{"formula": "orthorhombic S2Te", "sg": "Pbca", "xc": "r2SCAN+D4", "calculated density [g/cm^3]": 3.66}